{"formula": "HgZn3Se4", "sg": "Pmn21, orthorhombic", "xc": "HSE06 with spin–orbit coupling", "undoped Seebeck coefficient at 900 K [μV/K]": -677}
{"formula": "Ga2TiO5", "sg": "C2/c, monoclinic", "case": "holes in the valence band", "xc": "HSE06 with spin–orbit coupling", "thermopower S with 1e+18 carriers/cm³ at room temperature [μV/K]": 685, "thermopower S with 1e+19 carriers/cm³ at room temperature [μV/K]": 488, "thermopower S with 1e+20 carriers/cm³ at room temperature [μV/K]": 296, "thermopower S with 1e+21 carriers/cm³ at room temperature [μV/K]": 135}